First-principles data

* CaTc2 [P63/mmc]: r²SCAN calculated density 7.18 g cm⁻³, crystal binding energy relative to isolated atoms 4.63 eV per atom, total DOS at the Fermi energy 0.782 per eV per atom